{"compound": "BiY₂O₂", "space_group": "I4/mmm", "system": "F incorporated on the O sublattice, 1 in every 10, with -0.75% equibiaxial strain parallel to (001) in the ordered crystal's frame", "method": "GGA-PBEsol", "substitution energy E_sub [eV]": 0.07}
{"compound": "AlPO₄", "space_group": "I4̄", "system": "Pb incorporated on the Al sublattice, 1-in-8 doping, with -1% equibiaxial strain parallel to (001)", "method": "GGA-PBEsol", "net spin magnetisation per cell [μB]": 1, "maximum site-projected spin moment [μB]": 0.123}
{"compound": "CoCuYP₂(100) surface", "space_group": "I4̄m2", "system": "7.7 Å thin film", "method": "DFT-LDA", "remark": "doubtful: it includes the strain energy of another functional's geometry", "surface energy σ [J/m²]": 1.77}
{"compound": "SnGe3Si8", "space_group": "P3m1", "system": "neutral Ge vacancy (site 3 of 3), 36-atom cell, from the pure elements", "method": "GGA-PBEsol", "remark": "doubtful: it includes the strain energy of another functional's geometry", "ΔEf [eV]": 3.32}
{"compound": "Mn₂CaSb₂", "space_group": "P3̄m1", "system": "Sn incorporated on the Sb sublattice, 1 of 12 replaced", "method": "GGA-PBE", "a-axis lattice constant [Å]": 4.439, "cell length c [Å]": 7.514, "mean distance between the dopant and its 4 nearest neighbours [Å]": 2.710, "ΔV/V (per-atom volumes) [%]": -0.128}
{"compound": "ZnO", "system": "(100) film, about 11 Å thick", "method": "rev-vdW-DF2", "IP [eV]": 5.89}
{"compound": "AlCoO₃(0001) surface", "space_group": "R3̄", "system": "17.1 Å thin film", "method": "TPSS", "remark": "doubtful: it includes the strain energy of another functional's geometry", "surface energy σ [J/m²]": 1.59}
{"compound": "Sn2SeTe", "space_group": "R-3m", "system": "(11-20) surface, 8.7 Å film", "method": "revTPSS", "IP [eV]": 4.53}
{"compound": "MoTiN", "space_group": "I4̄m2", "system": "+0.8% biaxial strain in the (001) plane", "method": "RPBE", "mean density of states in a window of roughly ±0.4 eV centred on EF [states/eV per atom]": 0.639}
{"compound": "NiCoGeSi(110) surface", "space_group": "Pmm2", "system": "8.9 Å thin film", "method": "PET-OMat-S (machine-learned potential)", "surface energy σ [J/m²]": 0.95}
{"compound": "Sn₂CdAu", "space_group": "P3̄m1", "method": "PET-MAD-S 1.6 (machine-learned potential)", "elastic constant C44 [GPa]": 10.07, "Voigt-Reuss-Hill Poisson ratio ν_VRH": 0.383, "longitudinal wave velocity of the polycrystalline aggregate [km s⁻¹]": 2.884, "polycrystalline transverse sound velocity [km s⁻¹]": 1.257, "θD^el [K]": 144.3}
{"compound": "NbTa₆C₇", "space_group": "R3̄m", "method": "revTPSS", "mean density of states in a window of roughly ±0.4 eV centred on EF [states/eV per atom]": 0.315}
{"compound": "Zn₄SeS₃", "space_group": "P4̄3m", "method": "GGA-PBE", "εs": 9.8}
{"compound": "W₂VSi₆(001) surface", "space_group": "Immm", "system": "9.5 Å thin film", "method": "GGA-PBEsol", "surface energy σ [J/m²]": 3.04}
{"compound": "HfO₂(100) surface", "space_group": "Pca2₁", "system": "5.2 Å thin film", "method": "MACE-MPA-0+D3(BJ) (machine-learned potential)", "surface energy σ [J/m²]": 1.31}
{"compound": "rock-salt PbSe(001) surface", "system": "9.3 Å thin film", "method": "r²SCAN", "electron affinity [eV]": 3.55, "experimental value": "PbSe (Fm-3m): electron affinity = 4.2 eV"}
{"compound": "ScYGeSiO₇", "space_group": "P1", "method": "GGA-PBE", "energy of mixing ΔE_mix (reference states: Y₂GeSiO₇ and Sc₂GeSiO₇, both in space group Cm) [meV atom⁻¹]": -2.768}
{"compound": "karrooite (MgTi2O5)", "space_group": "Cmcm", "system": "(001) surface, 15.2 Å film", "method": "r²SCAN", "electron affinity [eV]": 3.86}
{"compound": "AlInMgO₄", "space_group": "R3m", "method": "GGA-PBEsol", "formation energy [eV per atom]": -2.50}
{"compound": "Si₂CGe", "space_group": "R3m", "system": "neutral vacant C site, 28 atoms per supercell, pure elements as reference", "method": "MACE-MPA-0 (machine-learned potential)", "ΔEf [eV]": -0.75}
{"compound": "W₃TaSi₈", "space_group": "Fmmm", "system": "As incorporated on the Si sublattice (next to 5 Si and 5 W), 1 of 16 replaced", "method": "r²SCAN", "mean density of states in a window of roughly ±0.4 eV centred on EF [states/eV per atom]": 0.186}
{"compound": "orthorhombic RuB₂", "system": "neutral C interstitial, 24 atoms per supercell", "method": "LAK", "mean density of states in a window of roughly ±0.4 eV centred on EF [states/eV per atom]": 0.245}
{"compound": "TiPdZn2", "space_group": "P4/mmm", "method": "GGA-PBEsol", "mean density of states in a window of roughly ±0.4 eV centred on EF [states/eV per atom]": 0.761}
{"compound": "Cu2O", "space_group": "Pn-3m", "system": "(111) surface, 7.3 Å film", "method": "GGA-PBEsol", "electron affinity [eV]": 4.31, "experimental value": "Cu2O (cuprite, Pn-3m): electron affinity = 3.1 eV (300 K, approximate)"}